DFT results

hydroxylated monoclinic HfO2(-111), with 2.3 terminal OH and 2.3 bridging OH per nm², surface Hf atom (bonded to 6 O, and to Cl of the adsorbate; 1.6 Å below the adsorbate-free surface's top heavy atom; one of 2 alike) beside intact adsorbed AlCl3, coverage 0.76 per nm² by r²SCAN+rVV10 -> shortest Hf-O bond distance 2.02 Å, longest Hf–O bond 2.27 Å, d(Hf–Cl_ads) 2.62 Å